At the r²SCAN ΔSCF level, Cl on Se's site next to a vacancy of Se in 2H-WSe2 (P63/mmc) (2H polytype, at the measured lattice, charge +1, atom: Se with 3 W at 2.52 to 2.53 Å and 1 Cl at 3.25 Å, 3.2 Å from the defect) (remark: such values missed their lab check, which had only other elements) shows a binding-energy shift of the Se 3d photoemission peak from its position in the defect-free material of 0.48 eV, an initial-state Se 3d binding-energy shift with respect to the pristine crystal of 0.50 eV and a ΔE$_B$(Se 3d) due to final-state effects (vs. the pristine host) of -0.02 eV.